## H_i in a melt-quenched a-InGaZnO₄ model, dT/dt = -3 K/ps during the quench, model 5 (168 atoms/cell), Fermi level at EC, reservoir ½H₂
DFT (r2SCAN) results
remark: a learned potential made the glass; not checked against measurements; includes a lasting rearrangement of the glass
E_form at the most stable site (OH beside 2 trapped e⁻, q = -1): 0.67 eV